First-principles data

[GGA-PBEsol] SiO2 (space group I41/amd): total energy with respect to the P41212 structure = 126.5 meV atom⁻¹